- HgRb₂Cl₂F₂ in I4/mmm, no. 139: r²SCAN average volume per atom 25 Å3/atom
- CsCuF6 in P42/mcm: r²SCAN average volume per atom 18 Å3/atom
- Sr₈K₂O₉ in R3̄m, no. 166: r2SCAN+rVV10 average volume per atom 18 Å3/atom
- La2U2O9 in P-3m1: r2SCAN+U average volume per atom 15 Å3/atom
- NaLa2Cu3P3 in P63/mmc: r²SCAN average volume per atom 19 Å3/atom
- ordered Na₀.₇₅Li₁.₂₅FeO₃ in C2, no. 5: r2SCAN+U average volume per atom 9 Å3/atom
- CsH₄BO₄ in P4/n, no. 85: GGA-PBE average volume per atom 12 Å3/atom
- VKF₄ in Cmcm, no. 63: r2SCAN+U average volume per atom 15 Å3/atom
- Cr2VO6 in Pna21: r2SCAN+U+rVV10 average volume per atom 10 Å3/atom
- TcCs₂Br₆ in Fm3̄m, no. 225: r2SCAN+rVV10 average volume per atom 33 Å3/atom
- Ta5Os2Al in I4/mmm: GGA-PBE average volume per atom 17 Å3/atom
- LaMnSiN3 in C2/m: r²SCAN average volume per atom 14 Å3/atom